1. hexagonal Ca3AuGa3Ge2 in P-62m: r2SCAN plasma frequency 3.10 eV, rms electron group velocity at E_F 6.71 ×10⁵ m/s, ρ_0λ product 35.4 ×10⁻¹⁶ Ω m², smallest intraband plasma frequency 2.99 eV, largest intraband plasma frequency 3.31 eV, resistivity × MFP along the best axis 29.6 ×10⁻¹⁶ Ω m²
2. orthorhombic LaZrGa3 in Cmcm: r2SCAN plasma frequency 2.83 eV, rms electron group velocity at E_F 3.83 ×10⁵ m/s, ρ_0λ product 24.3 ×10⁻¹⁶ Ω m², smallest intraband plasma frequency 1.48 eV, largest intraband plasma frequency 3.82 eV, resistivity × MFP along the best axis 13.3 ×10⁻¹⁶ Ω m²
3. trigonal Sc7Zr2 in P-31m: r2SCAN plasma frequency 2.02 eV, rms electron group velocity at E_F 1.81 ×10⁵ m/s, ρ_0λ product 23.5 ×10⁻¹⁶ Ω m², smallest intraband plasma frequency 1.78 eV, largest intraband plasma frequency 2.13 eV, resistivity × MFP along the best axis 21.7 ×10⁻¹⁶ Ω m²
4. rhombohedral Ge5Te6 in R-3m: r²SCAN+rVV10 plasma frequency 3.29 eV, rms electron group velocity at E_F 4.57 ×10⁵ m/s, ρ_0λ product 22.9 ×10⁻¹⁶ Ω m², smallest intraband plasma frequency 2.64 eV, largest intraband plasma frequency 3.57 eV, resistivity × MFP along the best axis 19.7 ×10⁻¹⁶ Ω m²
5. tetragonal Hf2VSi2 in P4/mbm: r2SCAN plasma frequency 1.89 eV, rms electron group velocity at E_F 2.29 ×10⁵ m/s, ρ_0λ product 35.6 ×10⁻¹⁶ Ω m², smallest intraband plasma frequency 1.84 eV, largest intraband plasma frequency 1.91 eV, resistivity × MFP along the best axis 34.2 ×10⁻¹⁶ Ω m²
6. Rb4Pt2AsP in Amm2: r²SCAN+rVV10 plasma frequency 1.76 eV, rms electron group velocity at E_F 4.28 ×10⁵ m/s, ρ_0λ product 75.0 ×10⁻¹⁶ Ω m², smallest intraband plasma frequency 0.20 eV, largest intraband plasma frequency 2.98 eV, resistivity × MFP along the best axis 26.3 ×10⁻¹⁶ Ω m²
7. Mg5Au2 in C2/c: r2SCAN plasma frequency 4.73 eV, rms electron group velocity at E_F 7.63 ×10⁵ m/s, ρ_0λ product 18.0 ×10⁻¹⁶ Ω m², smallest intraband plasma frequency 4.20 eV, largest intraband plasma frequency 5.44 eV, resistivity × MFP along the best axis 14.5 ×10⁻¹⁶ Ω m²
8. MgZn2Ga in Cmcm: r2SCAN plasma frequency 5.87 eV, rms electron group velocity at E_F 11.1 ×10⁵ m/s, ρ_0λ product 16.6 ×10⁻¹⁶ Ω m², smallest intraband plasma frequency 4.87 eV, largest intraband plasma frequency 7.08 eV, resistivity × MFP along the best axis 11.8 ×10⁻¹⁶ Ω m²